(1̄11)-oriented monoclinic HfO₂ after surface hydroxylation (2.3 × 10¹⁴ terminal and 2.3 × 10¹⁴ bridging OH groups/cm²), surface Hf atom (bonded to 6 O, and to F of the adsorbate; 1.5 Å below the adsorbate-free surface's top heavy atom; one of 3 alike) beside the adsorbed product of the step O-H* + WF6 → O-WF5* + HF, at a coverage of 0.76/nm²
functional: PBEsol ΔSCF on r2SCAN+rVV10 geometries
remark: its lab check passed, but had no case like this; the product may have lower forms; less sure for a transition metal in a compound
binding energy offset of the hafnium 4f7/2 photoemission peak from the substrate's own peak: 0.28 eV

(0001) surface of β-Si₃N₄ with OH and NH coverages of 6.0 and 6.0 nm⁻², Hf atom (in C6H18HfN3; bonded to 3 N, and to O of the surface) of the adsorbed product of the step O-H* + Hf(NMe2)4 → O-Hf(NMe2)3* + HNMe2, at a coverage of 0.67/nm²
functional: HSE06 ΔSCF on r2SCAN+rVV10 geometries
remark: not checked against measurements; the surface is metastable, as it has a lower form; the product may have lower forms; less sure for a transition metal in a compound
XPS chemical shift of Hf 4f7/2 with respect to Hf bonded to 4 N in TDMAHf vapor: 0.61 eV